Calculated properties

A (100) slab of titanium telluride (Ti<sub>5</sub>Te) [Cmmm] (8.1 Å film) was studied in r2SCAN+SOC, where its density of states within about 0.2 eV of the Fermi level equals 1.393 states/eV per atom.

Within PBEsol, a (100) slab of cesium cobalt sulfide (CsCo<sub>2</sub>S<sub>2</sub>) [I4/mmm] (7.4 Å film) is found to have a mean distance to the nearest neighbour of 2.401 Å, a distance between the film's outermost nuclei of 6.094 Å and a shortest distance between two atoms of 2.057 Å.

calcium cobalt nickel oxide (Ca<sub>2</sub>CoNiO<sub>2</sub>) [I-42m] was studied in HSE06, where its density of states within about 0.4 eV of the Fermi level equals 0.076 states/eV per atom, its spin polarisation near the Fermi level equals -87.52 % and its largest spin moment on one atom equals 1.207 μB.

Within HSE06, the (010) surface of PtNi2Ag3O6 [C2/m] (9.0 Å film) is found to have a largest spin moment on one atom of 1.610 μB.

Nickel-site platinum in nickel indium telluride (NiIn<sub>2</sub>Te<sub>4</sub>) [I-4] (1 in 5) was studied in PBEsol (remark: doubtful: the cells may be in different spin or electronic states, so their differences needn't come from the stated change), where its substitution energy equals 0.06 eV.

Neutral interstitial oxygen in InSbCl<sub>6</sub> [P312] (24-atom cell) was studied in RS-DDH, where its computed widest gap near the Fermi level equals 4.579 eV and its computed gap between filled and empty levels equals 4.579 eV.

Within vdW-DF-cx, a (10-10) slab of Mg-Ag-In compound Mg<sub>2</sub>Ag<sub>3</sub>In [P-3m1] (12.2 Å film) is found to have a density of states within about 0.2 eV of the Fermi level of 0.295 states/eV per atom.

A neutral tellurium vacancy (site 2 of 2) in palladium telluride (PdTe<sub>2</sub>) [Pnma] (24-atom cell) was studied in r2SCAN, where its mean outward shift of the defect site's first shell of neighbours equals 0.147 Å and its largest shift of a host atom equals 0.445 Å.

Within r2SCAN+SOC, bismuth-site lead in lanthanum scandium bismuth oxide (LaSc<sub>2</sub>BiO<sub>6</sub>) [Pmm2] (1 in 4) (remark: doubtful: it includes the strain energy of another functional's geometry) is found to have a substitution energy of 1.38 eV.

A (100) slab of platinum boride (PtB) [I4/mmm] (3.8 Å film) was studied in HSE06 (remark: doubtful), where its density of states within about 0.2 eV of the Fermi level equals 0.328 states/eV per atom.

Within HISS, a (100) slab of calcium nickel phosphide (CaNi<sub>2</sub>P<sub>4</sub>) [Fddd] (5.1 Å film) is found to have a work function of 4.50 eV.

A neutral Se vacancy (site 1 of 2) in Pb4SnSe2Te3 [Imm2] (30-atom cell) was studied in DD-RSH-CAM, where its computed widest gap near the Fermi level equals 0.412 eV and its computed gap between filled and empty levels equals 0.412 eV.

A freestanding sheet of SbSeCl [P2<sub>1</sub>/m] (3 layers) was studied in PET-OMat-S+D3(BJ) (machine-learned potential), where its cleavage energy equals 0.25 J/m².

scandium hafnium germanide (Sc<sub>2</sub>HfGe<sub>2</sub>) [P4/mbm] was studied in PBEsol, where its density of states within about 0.2 eV of the Fermi level equals 0.913 states/eV per atom, its shear modulus (Hill average) equals 67.74 GPa, its Young's modulus (Hill average) equals 166.4 GPa, its elastic constant C11 equals 219.0 GPa, its elastic constant C12 equals 52.47 GPa and its elastic constant C13 equals 64.95 GPa.

The (100) surface of Hg2SeTe [Pmn21] (6.7 Å film) was studied in LAK (remark: doubtful: it includes the strain energy of another functional's geometry), where its surface energy equals 0.18 J/m².

Within HSE06, Co substituting for Zn in Sr2ZnTe2F2 [P-4m2] (1 in 4) (remark: doubtful: it includes the strain energy of another functional's geometry) is found to have a substitution energy of 0.28 eV.

Within r2SCAN+D3(BJ), sulfur-site phosphorus (site 5 of 8) in Pt<sub>2</sub>Sn<sub>3</sub>S<sub>8</sub>Se<sub>2</sub> [P3m1] (1 in 24) is found to have a substitution energy of 0.93 eV.

Within LDA, a (001) slab of zirconium tungsten silicide (ZrWSi) (about 8 Å thick (on the ordered crystal's own axes), with Ta for the outermost Zr) is found to have a density of states within about 0.2 eV of the Fermi level of 0.644 states/eV per atom.

Bromine-site iodine in a sheet of YFBr<sub>2</sub> (1 in 18) was studied in HSE06, where its lattice constant a equals 4.134 Å, its lattice constant b equals 4.320 Å, its height between the outermost atoms equals 4.168 Å, its mean distance from the doped site to its 2 nearest neighbours equals 3.044 Å and its change in area per atom equals 0.274 %.

Within HISS, zinc-site cadmium (6-fold site) in Sc-Zn compound ScZn<sub>2</sub> [P6<sub>3</sub>/mmc] (1 in 24) is found to have a density of states within about 0.4 eV of the Fermi level of 0.505 states/eV per atom.

Within r2SCAN, copper aluminum gallium bromide (Cu<sub>2</sub>AlGaBr<sub>8</sub>) [C2] is found to have a volume of 29.7 Å³ per atom.

Within PBEsol, a neutral native niobium interstitial in nickel niobium germanide (NiNbGe<sub>2</sub>) [P4/nmm] (32-atom cell) is found to have a largest spin moment on one atom of 0.000 μB.

the Hf-Nb-Al compound Hf<sub>3</sub>NbAl<sub>2</sub> [P-3m1] was studied in HSE06, where its density of states within about 0.4 eV of the Fermi level equals 0.632 states/eV per atom.

Within evGW0@r2SCAN, a (001) slab of lithium oxide (Li<sub>2</sub>O) [P4<sub>2</sub>/mnm] (4.6 Å film) (remark: doubtful) is found to have a computed smallest direct gap of 6.069 eV.